First-principles data

Within DFT-r2SCAN, interstitial Ca in amorphous SiO2 (charge +2, mean over cells' lowest sites) (remark: a learned potential made the glass) is found to have a Bader partial charge of calcium of 1.72 e and a total spin moment M_tot of 0 μB.
Ca on Ga's site at the coherent twin boundary on (111) in cubic gallium phosphide (GaP) (space group F-43m) (a rotation twin, charge -1) was studied in r2SCAN (VASP), where its QTAIM charge of Ca in the site adjacent to the fault plane equals 1.4 e, its closest calcium–phosphorus contact at the position nearest the plane of the fault equals 2.661 Å, its Ca off-site displacement (site nearest the fault plane) equals 0.06 Å, its QTAIM charge of Ca at a site remote from the fault equals 1.4 e, its smallest calcium–phosphorus separation well away from the fault equals 2.659 Å and its Ca off-site displacement (far from the fault plane) equals 0.04 Å.